{"compound": "BaZnHgGa₂", "space_group": "Imm2", "method": "DFT-r2SCAN", "cell volume per atom [A^3/atom]": 23.6}
{"compound": "MnPdNi₄", "space_group": "F4̄3m", "system": "parallel spin alignment", "method": "HISS", "remark": "doubtful: the cells may be in different spin or electronic states, so their differences needn't come from the stated change", "density of states within about 0.4 eV of the Fermi energy [states/eV per atom]": 0.381, "highest spin moment of any atom [μ_B]": 4.362}
{"compound": "SNF₃", "space_group": "Pnma", "system": "P = 4 GPa", "method": "DFT-r2SCAN", "me* [m_e]": 0.74}
{"compound": "VInO₃", "space_group": "P6₃/mmc", "method": "DFT-PBEsol", "formation enthalpy [eV per atom]": -1.66}